DFT results

- Fe2CoNi in Pmmm, (110) surface, 6.1 Å film: DFT (r2SCAN) (remark: doubtful: it includes the strain energy of another functional's geometry) surface formation energy 2.3 J m⁻²
- rutile GeO2, (001) surface plane, slab thickness = 5.8 Å: revTPSS (remark: doubtful: it includes the strain energy of another functional's geometry) surface formation energy 1.3 J m⁻²
- oldhamite (CaS), (001) surface plane, slab thickness = 11.3 Å: PW91 surface formation energy 0.4 J m⁻²
- TiSiC2 in No. 186, (10-10) surface plane, slab thickness = 8.4 Å: DFT (LDA) (remark: doubtful: it includes the strain energy of another functional's geometry) surface formation energy 2.3 J m⁻²
- CsCl-type HfCo, (110) surface plane, slab thickness = 8.8 Å: DFT-PBEsol (remark: not the ground state) surface formation energy 1.9 J m⁻²
- ScGaN2 in No. 156, (11-20) surface plane, slab thickness = 5.1 Å: PET-OMat-S (machine-learned potential) surface formation energy 1.4 J m⁻²
- RhCo in C2/m, (001) surface, 11.8 Å film: DFT (r2SCAN) (remark: doubtful: it includes the strain energy of another functional's geometry) surface formation energy 2.3 J m⁻²
- CuPt-ordered Ga2PAs, (11-20) surface plane, slab thickness = 7.8 Å: PET-OMat-S (machine-learned potential) surface formation energy 0.6 J m⁻²
- B4 MgO, (10-10) surface plane, slab thickness = 5.7 Å: SevenNet-0 (machine-learned potential) surface formation energy 1.2 J m⁻²; vs measured: MgO (Fm-3m): surface energy = 1.2 J/m² (experimental)
- RuNiGe4 in No. 166, (11-20) surface plane, slab thickness = 8.1 Å: PET-OMAD-S (machine-learned potential) surface formation energy 1.1 J m⁻²
- CaGaAl2As in No. 156, (11-20) surface plane, slab thickness = 4.2 Å: PET-OMat-S (machine-learned potential) surface formation energy 0.7 J m⁻²
- tetragonal AgInS2, (110) surface plane, slab thickness = 4.1 Å: PBEsol+D3(BJ) (remark: doubtful: it includes the strain energy of another functional's geometry) surface formation energy 0.6 J m⁻²
- CdHgSSe in R3m, (11-20) surface, 6.4 Å film: MACE-MPA-0+D3(BJ) (machine-learned potential) surface formation energy 0.4 J m⁻²
- GaAlN2 in No. 156, (11-20) surface plane, slab thickness = 6.3 Å: SevenNet-l3i5 (machine-learned potential) surface formation energy 1.9 J m⁻²
- Ni3Sn4 in No. 12, (001) surface plane, slab thickness = 15.0 Å: MACE-MPA-0 (machine-learned potential) surface formation energy 0.8 J m⁻²
- GaSb-I, (110) surface plane, slab thickness = 4.3 Å: LAK (remark: doubtful: it includes the strain energy of another functional's geometry) surface formation energy 0.4 J m⁻²
- MoP in No. 194, (10-10) surface plane, slab thickness = 8.3 Å: SevenNet-0 (machine-learned potential) surface formation energy 1.2 J m⁻²
- Fe3Ni2 in No. 12, (100) surface plane, slab thickness = 5.8 Å: DFT-PBEsol (remark: doubtful: it includes the strain energy of another functional's geometry) surface formation energy 2.8 J m⁻²
- matlockite-type BaFI in No. 129, (100) surface plane, slab thickness = 9.2 Å: RPBE (remark: doubtful: it includes the strain energy of another functional's geometry) surface formation energy 0.2 J m⁻²
- LaNi2B2C in I4/mmm, (100) surface, 7.6 Å film: r2SCAN+rVV10 (remark: doubtful: it includes the strain energy of another functional's geometry) surface formation energy 2.0 J m⁻²
- AlGaAs2 in No. 8, (010) surface plane, slab thickness = 4.0 Å: PET-MAD-S 1.6+D3(BJ) (machine-learned potential) surface formation energy 0.7 J m⁻²
- Ga2NAs in No. 31, (100) surface plane, slab thickness = 3.6 Å: DFT (r2SCAN) surface formation energy 0.5 J m⁻²
- ZrRuN2 in No. 166, (11-20) surface plane, slab thickness = 5.0 Å: CHGNet 0.3.0 (machine-learned potential) surface formation energy 0.6 J m⁻²
- Al2CS in No. 166, (11-20) surface plane, slab thickness = 6.4 Å: DFT-PBEsol (remark: doubtful: it includes the strain energy of another functional's geometry) surface formation energy 1.7 J m⁻²
- InGaP2 in No. 156, (11-20) surface plane, slab thickness = 6.0 Å: DFT (r2SCAN) surface formation energy 0.7 J m⁻²
- C54 TiSi2 in No. 70, (010) surface plane, slab thickness = 6.1 Å: DFT-PBEsol surface formation energy 2.1 J m⁻²
- RuFe2Pd in No. 123, (110) surface plane, slab thickness = 6.3 Å: DFT-PBEsol (remark: not the ground state) surface formation energy 2.2 J m⁻²
- corundum-type In2O3 in No. 167, (0001) surface plane, slab thickness = 4.9 Å: MACE-MPA-0+D3(BJ) (machine-learned potential) surface formation energy 1.4 J m⁻²
- Pt2Al3 in P-3m1, (0001) surface, 5.2 Å film: DFT-PBEsol (remark: doubtful: it includes the strain energy of another functional's geometry) surface formation energy 1.6 J m⁻²
- NbReSi in No. 189, (10-10) surface plane, slab thickness = 17.8 Å: DFT (r2SCAN) (remark: doubtful: it includes the strain energy of another functional's geometry) surface formation energy 2.7 J m⁻²
- YRu2P2 in No. 139, (100) surface plane, slab thickness = 8.0 Å: AM05 (remark: doubtful: it includes the strain energy of another functional's geometry) surface formation energy 2.2 J m⁻²
- wurtzite CdSe in P63mc, (10-10) surface, 11.2 Å film: rSCAN (remark: doubtful: it includes the strain energy of another functional's geometry) surface formation energy 0.3 J m⁻²